Calculated properties

* Fe6Co2PtNi intermetallic (P4mm, tetragonal): EAM (force field) (remark: doubtful: it relaxed to a cell whose proportions differ from the given one's by over 8%) G_Hill 71.18 GPa, Young's modulus E in the Hill approximation 189.4 GPa, C11 231.2 GPa, C12 169.3 GPa, C13 164.0 GPa, C33 222.2 GPa
* pyrochlore gadolinium stannate, sheared by +3.6% between the [110] and [001] axes: SevenNet-l3i5 (machine-learned potential) elastic strain energy 4.298 meV/atom, τ 2.836 GPa
* Ga6N3As2Sb (Cm, monoclinic): r²SCAN lattice parameter a 12.09 Å, lattice parameter b 3.615 Å, cell length c 10.43 Å, mass density 5.866 g/cm3, average nearest-neighbour interatomic distance 2.099 Å, conventional-cell β 114.6 degrees
* orthorhombic Cu2GeSe3 (Imm2), +2.25% uniaxial strain along [010], other dimensions held: GGA-PBEsol average DOS within approximately ±0.2 eV of the Fermi level 0.153 states/eV per atom, elastic strain energy 3.730 meV/atom, uniaxial tensile stress (negative in compression) 2.545 GPa
* Ac2NOCl (P3m1): r²SCAN K0 64 GPa
* Ga3AlBSb5 (R3m, rhombohedral): r²SCAN mean atomic volume 26.9 Å3/atom
* TaCo5Al4 intermetallic (P4/mmm, tetragonal), at 6 GPa: PET-OMat-S (machine-learned potential) mean atomic volume 11.7 Å3/atom
* VRuCoNi intermetallic (Pmmm, orthorhombic): GGA-PBEsol K0 265 GPa
* Cu2MnGa intermetallic (Fm-3m, cubic): r²SCAN (remark: without LO-TO splitting) maximum zone-center phonon frequency (no LO-TO splitting) 234 cm-1
* ilmenite NiTiO3 (R-3): mBJ largest on-site spin moment 1.788 μ_B; vs lab value: ordered moment = 2.25 μB (ilmenite, for Ni)
* magnesium mercury selenide (MgHg5Se6) (R32, rhombohedral), at the lattice parameters of MgPb5Se6: HSE calculated band gap 0.00 eV
* Sr2Pd2Ag (C2/c): HISS mean atomic volume 25.1 Å3/atom
* yttrium cobalt copper sulfide (Y4CoCuS2) (Amm2, orthorhombic), (001)-plane biaxial strain: -3%: GGA-PBEsol mean atomic volume 19.5 Å3/atom
* BaLuP2O8 (P-3m1), -2% biaxial strain in the (0001) plane: r2SCAN+D4 average DOS within approximately ±0.4 eV of the Fermi level 0.748 states/eV per atom, elastic strain energy 6.075 meV/atom, average in-plane stress (tensile positive) -3.250 GPa
* Ag5HF4 (R-3m, rhombohedral): r²SCAN mean atomic volume 13.4 Å3/atom
* SrAg2SeTe (P3m1): r2SCAN-L orientationally averaged effective hole mass (harmonic average) 0.297 m0
* Ti3MoAl2 intermetallic (Cmmm, orthorhombic), (100)-plane biaxial strain: +3%: GGA-PBEsol average DOS within approximately ±0.4 eV of the Fermi level 0.651 states/eV per atom, elastic strain energy 22.02 meV/atom, average in-plane stress (tensile positive) 7.353 GPa
* SiI3 (R-3): LDA calculated smallest direct gap 2.836 eV
* indium aluminum phosphide (In6AlP7) (R3m, rhombohedral): r²SCAN mean atomic volume 24.9 Å3/atom
* rutile tin dioxide (P42/mnm, tetragonal): HSE (remark: doubtful: two programs disagree under PBEsol) calculated band gap 2.90 eV; vs lab value: band gap = 3.5 eV (n-type electrode)
* Sc2Bi2Sb2Te9 (Cm, monoclinic), at 2 GPa: rev-vdW-DF2 mean atomic volume 31.0 Å3/atom
* CI2OS (P21/c, monoclinic): HSE06+D3(BJ) (remark: doubtful) average electron effective mass 0.98 m0
* lanthanum molybdenum oxide (LaMoO4) (I41/a, tetragonal): r²SCAN lattice parameter a 5.411 Å, cell length c 11.64 Å, mass density 5.822 g/cm3, average nearest-neighbour interatomic distance 1.949 Å
* thallium cobalt trichloride (P63/mmc, hexagonal), ferromagnetic alignment: PBEsol+SOC largest on-site spin moment 2.392 μ_B, maximum absolute local orbital moment 0.219 μ_B